Simulation summary

crystal; system; theory; remark; core-level N 1s binding energy (from the vacuum level of the adsorbate-free surface, calibrated to one measured line) [eV]; core-level N 1s binding-energy shift (relative to the substrate's own line) [eV]; initial-state part of the N 1s shift (relative to the substrate's own line) [eV]; final-state (screening) part of the N 1s shift (relative to the substrate's own line) [eV]
bare (10-10) β-Si3N4; "surface N atom (bonded to 3 Si; 2.0 Å below the adsorbate-free surface's top heavy atom; N-Si 1.73 to 1.78 Å; one of 2 alike) beside reacted WF6 (split into F4W (on N) and 2 × F (on Si)), surface coverage 0.76 nm⁻²"; r²SCAN ΔSCF on r²SCAN+rVV10 geometries; "its lab check passed, but had no case like this; other products may be lower"; 403.48; -0.03; 0.08; -0.11